Simulation summary

When bismuth magnesium titanate (Bi₂MgTiO₆) [R3] (300 K) is calculated with DFT (r2SCAN), the lattice thermal conductivity within one 100 nm grain (a) is 2.0 W/(m K), the lattice thermal conductivity within one 100 nm grain (b) is 2.0 W/(m K) and the lattice thermal conductivity within one 100 nm grain (c) is 1.7 W/(m K).

We ran r2SCAN+U+rVV10 on RhCrBr₆ [C2] (600 K) and found that its lattice thermal conductivity within one 100 nm grain (a) is 2.2 W/(m K), its lattice thermal conductivity within one 100 nm grain (b) is 2.1 W/(m K) and its lattice thermal conductivity within one 100 nm grain (c) is 0.54 W/(m K).

We ran r2SCAN+U on CoZn₃O₄ [Pmn2₁] (300 K) and found that its lattice thermal conductivity within one 100 nm grain (a) is 17 W/(m K), its lattice thermal conductivity within one 100 nm grain (b) is 18 W/(m K) and its lattice thermal conductivity within one 100 nm grain (c) is 22 W/(m K).

When CoCuCa₂N₂ [Pmmm] (600 K) is calculated with DFT (r2SCAN), the lattice thermal conductivity within one 100 nm grain (a) is 12 W/(m K), the lattice thermal conductivity within one 100 nm grain (b) is 7.6 W/(m K) and the lattice thermal conductivity within one 100 nm grain (c) is 2.2 W/(m K).

We ran r2SCAN+U on erbium orthoferrite (ErFeO₃) [Pnma] (600 K) and found that its lattice thermal conductivity within one 100 nm grain (a) is 2.2 W/(m K), its lattice thermal conductivity within one 100 nm grain (b) is 2.2 W/(m K) and its lattice thermal conductivity within one 100 nm grain (c) is 2.2 W/(m K).

When PZT 20/80 (Pb₅ZrTi₄O₁₅) [Cmm2] (300 K) is calculated with DFT (r2SCAN), the lattice thermal conductivity within one 100 nm grain (a) is 2.4 W/(m K), the lattice thermal conductivity within one 100 nm grain (b) is 2.3 W/(m K) and the lattice thermal conductivity within one 100 nm grain (c) is 1.5 W/(m K).

When Ba4Te3Se [Cmmm] (at 300 K) is calculated with r2SCAN+rVV10, the lattice thermal conductivity within one 100 nm grain (a) is 3.4 W/(m K), the lattice thermal conductivity within one 100 nm grain (b) is 3.0 W/(m K) and the lattice thermal conductivity within one 100 nm grain (c) is 3.5 W/(m K).

We ran r2SCAN+U on CaFeP2O7 [P-1] (at 300 K) and found that its lattice thermal conductivity within one 100 nm grain (a) is 1.9 W/(m K), its lattice thermal conductivity within one 100 nm grain (b) is 1.4 W/(m K) and its lattice thermal conductivity within one 100 nm grain (c) is 1.3 W/(m K).

When rubidium calcium bromide (RbCaBr₃) [Pnma] (300 K) is calculated with r2SCAN+rVV10, the lattice thermal conductivity within one 100 nm grain (a) is 0.65 W/(m K), the lattice thermal conductivity within one 100 nm grain (b) is 0.66 W/(m K) and the lattice thermal conductivity within one 100 nm grain (c) is 0.56 W/(m K).

When SrAs [P-62m] (at 600 K) is calculated with r2SCAN+rVV10, the lattice thermal conductivity within one 100 nm grain (a) is 1.8 W/(m K), the lattice thermal conductivity within one 100 nm grain (b) is 1.8 W/(m K) and the lattice thermal conductivity within one 100 nm grain (c) is 1.8 W/(m K).

When Gd₄GeO₈ [Pnma] (300 K) is calculated with DFT (r2SCAN), the lattice thermal conductivity within one 100 nm grain (a) is 1.6 W/(m K), the lattice thermal conductivity within one 100 nm grain (b) is 2.5 W/(m K) and the lattice thermal conductivity within one 100 nm grain (c) is 2.7 W/(m K).

When Mg₂SeS [R-3m] (600 K) is calculated with DFT (r2SCAN), the lattice thermal conductivity within one 100 nm grain (a) is 2.3 W/(m K), the lattice thermal conductivity within one 100 nm grain (b) is 2.3 W/(m K) and the lattice thermal conductivity within one 100 nm grain (c) is 2.1 W/(m K).